PBEsol ΔSCF on r2SCAN+rVV10 geometries predicts that a surface Co atom (bonded to 9 Co, and to C of the adsorbate; 0.1 Å above the adsorbate-free surface's top heavy atom; one of 2 alike) beside reacted CoCp2 (split into C10H8Co (on Co) and 2 × H (on Co)) on clean (0001) surface of cobalt (coverage 1.19 per nm²) (remark: its lab check passed, but had no case like this; its calibration, in a metal, may not carry over; other products may be lower; about the mean of a spin-split line) has a core-level Co 2p3/2 binding energy (from the Fermi level, calibrated to one measured line) of 778.34 eV.